Computed values

r2SCAN on r2SCAN+rVV10 geometries gives the reaction Si-O + H2 → Si-H + H-O of one molecule with one Si-O bond in a-SiO2 (at one 1.62 Å bond picked as typical, with the attacked Si bonded to 4 O, and the leaving O to 2 Si at an angle of 139° to the bond) (remark: not checked against measurements; a learned potential made the glass) a ΔE(free molecule + empty glass → pre-reaction complex) of 0.04 eV.